Calculated properties

SrPt₂Zn₃ [P6/mmm] was studied in PET-OMat-S (machine-learned potential), where its isotropic shear modulus μ (Hill approximation) equals 36.40 GPa, its VRH-averaged elastic modulus E equals 95.59 GPa, its elastic modulus C11 equals 114.5 GPa, its elastic modulus C12 equals 44.59 GPa, its elastic modulus C13 equals 79.91 GPa and its elastic modulus C33 equals 179.5 GPa.
NpN [Fm3̄m] was studied in MACE-MPA-0 (machine-learned potential), where its isotropic shear modulus μ (Hill approximation) equals 80.38 GPa, its VRH-averaged elastic modulus E equals 209.5 GPa, its elastic modulus C11 equals 301.4 GPa, its elastic modulus C12 equals 115.1 GPa, its elastic modulus C44 equals 72.82 GPa and its Poisson's ratio νH in the Hill approximation equals 0.303.
Within PET-OMat-S (machine-learned potential), CaNiAl₄Ge₂ [R3̄m] is found to have an isotropic shear modulus μ (Hill approximation) of 37.02 GPa, a VRH-averaged elastic modulus E of 93.77 GPa, an elastic modulus C11 of 121.9 GPa, an elastic modulus C12 of 44.21 GPa, an elastic modulus C13 of 42.23 GPa and an elastic modulus C33 of 103.3 GPa.
Within PET-OMAD-S (machine-learned potential), CuCN₂ [R3̄m] is found to have an isotropic shear modulus μ (Hill approximation) of 20.18 GPa, a VRH-averaged elastic modulus E of 57.30 GPa, an elastic modulus C11 of 118.9 GPa, an elastic modulus C12 of 94.31 GPa, an elastic modulus C13 of 96.29 GPa and an elastic modulus C33 of 379.7 GPa.
HfFeRhIn [P-42m] was studied in MACE-MPA-0 (machine-learned potential), where its isotropic shear modulus μ (Hill approximation) equals 61.77 GPa, its VRH-averaged elastic modulus E equals 162.2 GPa, its maximum zone-centre vibrational frequency of the computational cell equals 203.4 cm⁻¹, its E − E(F4̄3m ordering) equals 4.834 meV/atom, its Poisson's ratio νH in the Hill approximation equals 0.313 and its aggregate compressional wave velocity VP equals 4.434 km/s.
Ti6GaSi [P-6m2] was studied in PET-OMAD-S (machine-learned potential), where its isotropic shear modulus μ (Hill approximation) equals 50.94 GPa, its VRH-averaged elastic modulus E equals 133.5 GPa, its elastic modulus C11 equals 175.3 GPa, its elastic modulus C12 equals 118.2 GPa, its elastic modulus C13 equals 61.88 GPa and its elastic modulus C33 equals 221.3 GPa.
Within MACE-MPA-0 (machine-learned potential), CaMnF₆ [P312] is found to have an isotropic shear modulus μ (Hill approximation) of 22.86 GPa, a VRH-averaged elastic modulus E of 58.61 GPa, an elastic modulus C11 of 64.04 GPa, an elastic modulus C12 of 28.99 GPa, an elastic modulus C13 of 33.71 GPa and an elastic modulus C33 of 87.86 GPa.
Within PET-OMat-S+D3(BJ) (machine-learned potential), MgIn₂S₄ [R3̄m] is found to have an isotropic shear modulus μ (Hill approximation) of 16.78 GPa, a VRH-averaged elastic modulus E of 44.11 GPa, an elastic modulus C11 of 82.24 GPa, an elastic modulus C12 of 37.88 GPa, an elastic modulus C13 of 18.31 GPa and an elastic modulus C33 of 56.17 GPa.
Ca2LuSbO6 [C2/m] was studied in MACE-MPA-0 (machine-learned potential), where its isotropic shear modulus μ (Hill approximation) equals 72.70 GPa, its VRH-averaged elastic modulus E equals 185.1 GPa, its Poisson's ratio νH in the Hill approximation equals 0.273, its aggregate compressional wave velocity VP equals 6.263 km/s, its transverse acoustic velocity vT in polycrystalline form equals 3.500 km/s and its Debye temperature ΘD from the average sound velocity equals 490.4 K.
ScGaCl6 [C2] was studied in PET-MAD-S 1.6+D3(BJ) (machine-learned potential), where its isotropic shear modulus μ (Hill approximation) equals 9.78 GPa, its VRH-averaged elastic modulus E equals 24.84 GPa and its Poisson's ratio νH in the Hill approximation equals 0.270.
Within SevenNet-0 (machine-learned potential), NiZn₂Cu₄ [R3m] is found to have an isotropic shear modulus μ (Hill approximation) of 32.68 GPa, a VRH-averaged elastic modulus E of 90.60 GPa, an elastic modulus C11 of 183.9 GPa, an elastic modulus C12 of 116.0 GPa, an elastic modulus C13 of 98.18 GPa and an elastic modulus C33 of 200.0 GPa.
Ba2HgMoO6 [Fm-3m] was studied in GGA-PBEsol, where its isotropic shear modulus μ (Hill approximation) equals 33.20 GPa, its VRH-averaged elastic modulus E equals 91.62 GPa, its elastic modulus C11 equals 177.5 GPa, its elastic modulus C12 equals 102.0 GPa and its elastic modulus C44 equals 30.47 GPa.
Ca₂Cu₃Zn [R3̄m] was studied in SevenNet-0 (machine-learned potential), where its isotropic shear modulus μ (Hill approximation) equals 11.80 GPa, its VRH-averaged elastic modulus E equals 33.21 GPa, its elastic modulus C11 equals 76.91 GPa, its elastic modulus C12 equals 52.19 GPa, its elastic modulus C13 equals 50.81 GPa and its elastic modulus C33 equals 75.38 GPa.
Within GGA-PBEsol, AgGaS₂ [P3m1] (at the lattice parameters of AgAlS₂) is found to have an isotropic shear modulus μ (Hill approximation) of 28.45 GPa, a VRH-averaged elastic modulus E of 77.65 GPa, an elastic modulus C11 of 135.3 GPa, an elastic modulus C12 of 64.59 GPa and an elastic modulus C13 of 66.17 GPa. In the lab, unstrained AgGaS2 (I-42d) shows a shear modulus of 19 GPa and a Young's modulus of 52 GPa.
Within SevenNet-l3i5 (machine-learned potential), Cr₆AgSe₈ [R3̄] is found to have an isotropic shear modulus μ (Hill approximation) of 19.26 GPa, a VRH-averaged elastic modulus E of 52.00 GPa, an elastic modulus C11 of 71.27 GPa, an elastic modulus C12 of 36.08 GPa, an elastic modulus C13 of 45.14 GPa and an elastic modulus C33 of 167.8 GPa.
Within MACE-MPA-0 (machine-learned potential), YbCuIn₅ [P4/mmm] is found to have an isotropic shear modulus μ (Hill approximation) of 19.78 GPa, a VRH-averaged elastic modulus E of 52.07 GPa, an elastic modulus C11 of 74.20 GPa, an elastic modulus C12 of 33.54 GPa, an elastic modulus C13 of 35.25 GPa and an elastic modulus C33 of 68.15 GPa.
Ag₂FeCuAs₂O₈ [P4̄] was studied in GGA-PBEsol, where its isotropic shear modulus μ (Hill approximation) equals 19.35 GPa, its VRH-averaged elastic modulus E equals 52.37 GPa, its elastic modulus C11 equals 156.1 GPa, its elastic modulus C12 equals 99.02 GPa, its elastic modulus C13 equals 52.71 GPa and its elastic modulus C33 equals 38.22 GPa.
K2CdGe [Cmcm] was studied in r²SCAN, where its isotropic shear modulus μ (Hill approximation) equals 9.92 GPa, its VRH-averaged elastic modulus E equals 25.06 GPa, its Poisson's ratio νH in the Hill approximation equals 0.262, its aggregate compressional wave velocity VP equals 3.076 km/s and its transverse acoustic velocity vT in polycrystalline form equals 1.746 km/s.
Within vdW-DF, ZrFe₂Ge [Fm3̄m] is found to have an isotropic shear modulus μ (Hill approximation) of 89.84 GPa, a VRH-averaged elastic modulus E of 229.8 GPa, an elastic modulus C11 of 301.4 GPa, an elastic modulus C12 of 108.8 GPa, an elastic modulus C44 of 85.77 GPa and a Poisson's ratio νH in the Hill approximation of 0.279.
Within PET-OMat-S (machine-learned potential), TlHBr₂ [I4/mcm] is found to have an isotropic shear modulus μ (Hill approximation) of 5.84 GPa, a VRH-averaged elastic modulus E of 15.30 GPa, an elastic modulus C11 of 23.53 GPa, an elastic modulus C12 of 14.55 GPa, an elastic modulus C13 of 8.44 GPa and an elastic modulus C33 of 16.21 GPa.
Within MACE-MPA-0 (machine-learned potential), CoAu2Pd [P4/mmm] is found to have an isotropic shear modulus μ (Hill approximation) of 42.01 GPa, a VRH-averaged elastic modulus E of 114.9 GPa, an elastic modulus C11 of 188.9 GPa, an elastic modulus C12 of 102.0 GPa, an elastic modulus C13 of 137.0 GPa and an elastic modulus C33 of 172.5 GPa.
Within LDA, In₃GaAs₂Sb₂ [Pmm2] is found to have an isotropic shear modulus μ (Hill approximation) of 25.52 GPa, a VRH-averaged elastic modulus E of 66.16 GPa, a Poisson's ratio νH in the Hill approximation of 0.296, a theoretical Vickers hardness (Hv, empirical model) of 3.854 GPa, an aggregate compressional wave velocity VP of 3.918 km/s and a transverse acoustic velocity vT in polycrystalline form of 2.108 km/s.
ZrRhPdAg [Pmmm] (at the lattice parameters of ZrRhPdCu) was studied in PET-OMat-S (machine-learned potential), where its isotropic shear modulus μ (Hill approximation) equals 94.37 GPa, its VRH-averaged elastic modulus E equals 249.4 GPa, its Poisson's ratio νH in the Hill approximation equals 0.322, its aggregate compressional wave velocity VP equals 5.701 km/s, its transverse acoustic velocity vT in polycrystalline form equals 2.924 km/s and its Debye temperature ΘD from the average sound velocity equals 392.2 K.
Within GAM, fluorite-type MgF₂ [Fm3̄m] is found to have an isotropic shear modulus μ (Hill approximation) of 30.09 GPa, a VRH-averaged elastic modulus E of 82.39 GPa, an elastic modulus C11 of 271.1 GPa, an elastic modulus C12 of 22.09 GPa and an elastic modulus C44 of 4.66 GPa. Experimentally, MgF2 (P42/mnm) has a Young's modulus of 142 GPa (293 K). Experimentally, MgF2 (rutile, P42/mnm) has a shear modulus of 54.31 GPa (single crystal, 298 K, Hill average from single-crystal constants, ultrasonic pulse).